Computed values

According to r2SCAN+rVV10, the band of the antisymmetric C-H stretch of CH3 bonded to Si (6 modes per cell) at the reacting site before the step O-SiMe3* + MgCp2 → O-Mg(C5H5)* + Si(C5H5)Me3 (earlier: SiMe3(NMe2) binds at O-H and loses NMe2 as HNMe2) on hydroxylated (101) face of α-cristobalite SiO2 with 4.9 OH nm⁻² present as single silanols (simulation cell of 1.6 nm²) (remark: such values missed their lab check in r2SCAN+rVV10) has an intensity-weighted mean harmonic frequency of 3094 cm-1, an anharmonic frequency (Morse estimate) of 2968 cm-1 and a harmonic frequency with H replaced by D of 2288 cm-1. At the HSE06-D3(BJ)//r2SCAN+rVV10 level, the reaction H2O → OH* + H* (dissociative adsorption) on bare monoclinic-phase HfO2(-111) (simulation cell of area 1.31 nm²) (remark: r2SCAN+rVV10 missed its lab check on barriers; a lower path may exist) shows an activation energy from the adsorbed state of 0.33 eV, a relative energy of the TS (separated reactants = 0) of -1.04 eV and a ΔE‡_rev of 0.31 eV. At the harmonic transition-state theory on rev-vdW-DF2 level, the reaction HI* → H* + I* on Al/Ir-terminated IrAl(110) precovered with 4.9 I per nm² (1.02 nm² cell) (remark: this method missed its lab check on clean surfaces' barriers) shows a log10(k_1/s⁻¹), forward step, T = 200 °C of 11.8, a log10(k_1/s⁻¹), forward step, T = 300 °C of 12.0, a log10(k_1/s⁻¹), forward step, T = 400 °C of 12.2 and a log₁₀(k_−1/s⁻¹), reverse step, per site with θ = 1 for each reacting adsorbate, T = 300 °C of 3.5. According to DFT-r2SCAN, a Ga atom (bonded to 4 O; 2.67 Å from the defect) at interstitial H (charge -1; as a hydroxyl; nearest metals Zn at 2.2 Å, Zn at 2.4 Å, Zn at 2.5 Å, Zn at 2.6 Å and Zn at 2.7 Å) in amorphous gallium zinc oxide with an atomic Ga:Zn ratio of 1:2 (remark: such values missed their lab check; a learned potential made the glass; metals trap two of the electrons, and in HSE06 such forms are almost never as stable as charge +1; includes a lasting rearrangement of the glass) has a ⁷¹Ga quadrupolar coupling constant C_Q of 16.2 MHz and an electric-field-gradient (EFG) asymmetry η of 0.57.